Cs3(B12H12)Br (R-3m) by r2SCAN -> average atomic basin volume of cesium from Bader analysis 38.1 Å^3, average atomic basin volume of boron from Bader analysis 6.7 Å^3, average atomic basin volume of hydrogen from Bader analysis 11.3 Å^3, average atomic basin volume of bromine from Bader analysis 44.4 Å^3
F<sub>8</sub>Sb<sub>2</sub>Zn (C2/m) by r2SCAN+rVV10 shifted to the HSE06 gap -> energy at which direct absorption first reaches 1 per micrometre 5.85 eV, calculated absorption onset relative to the band gap 0.07 eV, energy at which direct absorption first reaches 10 per micrometre 6.18 eV, direct-transition absorption coefficient α(589 nm) 0.00 per μm, limiting efficiency of a 0.5-micrometre-thick solar cell based on the direct absorption spectrum 0.0 %